- vacant oxygen site near the boundary between amorphous Al2O3 and the (-201) face of β-phase Ga2O3, 1.0 Å from interface 2 in a-Al2O3, coordinated by 3 Al: TASK (remark: one site in one model; shallow levels aren't counted; a lower structure may be missing) stable charge with the Fermi level at the VBM of β-Ga2O3 2 e, stable charge with the Fermi level at the CBM of β-Ga2O3 0.00 e
- an O vacancy near the interface of amorphous SiO2 on β-Ga2O3(-201), 1.4 Å into the amorphous SiO2 from interface 1, at a site bonded to 2 Si: hybrid DFT (HSE06) (remark: one site in one model; shallow levels aren't counted) stable charge with the Fermi level at the VBM of β-Ga2O3 2 e, stable charge with the Fermi level at the CBM of β-Ga2O3 0.00 e